DFT (r2SCAN) gives the pentatungsten trisilicide (101) surface (I4/mcm) a surface energy of 2.32 J/m2. DFT (r2SCAN) predicts that the (100) surface of PdTl (P213) has a surface energy of 0.60 J/m2. r2SCAN+rVV10 predicts that the Ca₃Pm₃TlGeN₂ (101̄4) surface (R3̄m) has a surface energy of 1.16 J/m2. DFT (r2SCAN) gives the (102) surface of Co6PdPt (P4/mmm) a surface energy of 2.19 J/m2.